Computed values

Calculations on AuCu2Ag (space group P4/mmm) with r2SCAN (remark: doubtful: the cell and its end members may not have kept one structure) yield an alloy formation enthalpy from the Pm-3m parent compounds AuCu3 and AuAg3 of 59.48 meV/atom.